Simulation summary

4H-SiC/a-Dy0.9Si0.1O1.55 interface / dielectric-dependent PBE0 (remark: a learned potential made the glass; 4f levels left out) / calculated energy gap of the insulator 5.625 eV
amorphous Sc0.6Y0.4O1.5 on 4H-SiC / dielectric-dependent PBE0 (remark: a learned potential made the glass) / calculated energy gap of the insulator 5.809 eV
amorphous Be0.7La0.3O1.15 on 4H-SiC / dielectric-dependent PBE0 (remark: a learned potential made the glass) / calculated energy gap of the insulator 6.578 eV
GaN/a-Al0.5Y0.5O0.91N0.39 interface / dielectric-dependent PBE0 (remark: a learned potential made the glass) / calculated energy gap of the insulator 4.562 eV
InSb/a-Hf0.9Sc0.1O1.95 interface / dielectric-dependent PBE0 (remark: a learned potential made the glass; this method failed its lab check) / calculated energy gap of the insulator 6.061 eV
GaN/a-Ti0.9Be0.1O1.9 interface / dielectric-dependent PBE0 (remark: a learned potential made the glass) / calculated energy gap of the insulator 4.741 eV
4H-SiC/a-Ti0.6Ba0.4O1.6 interface / dielectric-dependent PBE0 (remark: a learned potential made the glass) / calculated energy gap of the insulator 5.711 eV
SiGe/a-Mg0.7Hf0.3O1.3 interface / dielectric-dependent PBE0 (remark: a learned potential made the glass; this method failed its lab check) / calculated energy gap of the insulator 5.998 eV